r²SCAN run on Rb3AuO [Pm-3m], on the lattice of K3AuO (remark: doubtful: the gap is so narrow that the bands may be crossed or inverted) finished: calculated minimum vertical band gap = 0.138 eV
RPA@r2SCAN run on rhombohedral NaInO2 (sodium indium oxide) [R-3m, No. 166] finished: E_form = -1.9 eV per atom